DFT results

crystal & space group & system & theory & remark & result \\
\hline
Ga4AsPSb2 & I-4 & - & LDA & - & volume per atom 24 Å3/atom \\
tetragonal ordered MgS$_{0.8}$Te$_{0.2}$ & I-4m2, #119 & under biaxial strain of +2% in the (001) plane, other dimensions fixed & HISS & - & calculated energy gap 2.9 eV \\
tetragonal TaIrAl & I4mm, #107 & - & r2SCAN & - & density of states N(E) averaged over approximately E$_{F}$ ± 0.2 eV 0.548 states/eV per atom; average v$_{F}$ 4.465 10⁵ m/s; ħω_p (directional average) 4.700 eV; unscreened plasma energy in the basal plane 4.288 eV; c-axis unscreened plasma energy 5.431 eV; product of resistivity and electron mean free path, averaged over directions 11.40 10⁻¹⁶ Ω m² \\
orthorhombic LaBiAl$_{2}$O$_{6}$ & Imm2, #44 & - & LAK & doubtful: it includes the strain energy of another functional's geometry & formation energy per atom -3.0 eV/atom \\
monoclinic Ag$_{2}$HgSnSTe$_{3}$ & Cm, #8 & P = 2 GPa & r2SCAN & - & calculated E$_{g}$ (direct) 0.389 eV \\
rhombohedral Sc$_{2}$OS & R-3m, #166 & - & SevenNet-l3i5 (machine-learned potential) & - & volume per atom 14 Å3/atom \\
monoclinic Ca$_{2}$SnF$_{8}$ & C2/m, #12 & [010], [001] shear strain component = +1.5% & r2SCAN & - & average nearest-neighbor distance 2.065 angstrom; shortest Sn–neighbor distance in the first coordination shell 1.936 angstrom; longest Sn–neighbour distance in the first coordination sphere 1.992 angstrom \\
rhombohedral Mg$_{2}$Be$_{3}$STe$_{4}$ & R3m, #160 & - & HLE17 & - & m$_{h}$* (harmonic average over directions) 0.572 m_0 \\
orthorhombic Mo$_{2}$RuNi & Pmm2, #25 & - & MACE-MPA-0 (machine-learned potential) & - & minimum optical phonon frequency ω$_{min}$ at the Γ point (imaginary modes negative) 74.87 1/cm \\
tetragonal LaIrGa$_{3}$ & I4mm, #107 & - & HSE06 & without LO-TO splitting & highest optical phonon frequency at Γ 231 1/cm \\
orthorhombic PtPdAgMg & Pmmm, #47 & - & HSE06 & - & calculated energy gap 0.0 eV \\
tetragonal LaPt$_{5}$Al$_{2}$ & I4/mmm, #139 & - & HSE06 & - & density of states N(E) averaged over approximately E$_{F}$ ± 0.2 eV 0.229 states/eV per atom \\
CaMgTl2BrCl5 & P1 & at 4 GPa & PET-MAD-S 1.6 (machine-learned potential) & - & volume per atom 25 Å3/atom \\
WMoIrCo & Pmmm & +2.4% biaxial strain in the (001) plane, other dimensions held & PET-OMat-S (machine-learned potential) & without LO-TO splitting & highest optical phonon frequency at Γ 186 1/cm \\
ScNbO4 & C2/m & - & HSE06 & - & unit-cell edge length a 12.85 angstrom; lattice constant b 3.890 angstrom; cell length c 6.830 angstrom; D$_{calc}$ 4.107 g/cc; average nearest-neighbor distance 1.922 angstrom; angle β between the conventional lattice vectors a and c 107.0 degrees \\
SrCu2O3 & Pmmn & -1.5% uniaxial strain along [001] & PBEsol & - & volume per atom 13 Å3/atom \\